First-principles data

diamond-cubic Ge, Ga on a lattice site neighboring In on a lattice site, total magnetic moment 1 μB for q = -1 and 0 μB for q = -2
functional: r2SCAN meta-GGA
remark: a lower electronic state was found; the pair isn't bound at some charges; such values missed their lab check
relaxation energy (charge -2, from the geometry of charge -1): 0.12 eV

bare tetragonal SrTiO3(001), TiO2-ended, ordered monolayer of the carboxylic acid C7H6O2 (R-COOH → RCOO* + H*, R = phenyl, H* on a surface anion), grafting density 3.3 molecules/nm², 1 per simulation cell
functional: BEEF-vdW on rev-vdW-DF2 geometries
remark: this kind of calculation missed its lab check; such changes were mostly too negative
change in work function on coating (the step in the vacuum level, with no band bending): -1.09 eV

fluorinated bixbyite In2O3(111), with 3.4 bridging F per nm², Cl atom (bonded to 2 In of the surface) of reacted SiMe3Cl (split into C3H9FSi (with F from the slab, with no bond to the surface) and Cl (on In)), coverage 0.56 per nm²
functional: r2SCAN ΔSCF on r2SCAN+rVV10 geometries
remark: its lab check passed, but had no case like this; other products may be lower
core-level Cl 2p3/2 binding energy (from the vacuum level of the adsorbate-free surface, calibrated to one measured line): 204.08 eV

amorphous In-Ga-Zn-O (In:Ga:Zn = 3:1:1), In atom (bonded to 5 O; 3.98 Å from the defect) at an O vacancy with one H 3.9 Å away (charge -1; as H on metal; the missing O was bonded to 2 In and 1 Zn; the metals nearest to the vacant site are Ga at 1.1 Å, Zn at 1.8 Å, Zn at 2.0 Å, In at 3.3 Å and Zn at 3.4 Å)
functional: HSE06 on r2SCAN geometries
remark: such values missed their lab check, which had only other elements; a learned potential made the glass; it may ionize in a larger cell; metals trap two of the electrons, and in HSE06 such forms are almost never as stable as charge +1; the sign means little, as η is near 1
quadrupole coupling C_Q of ¹¹⁵In: -230 MHz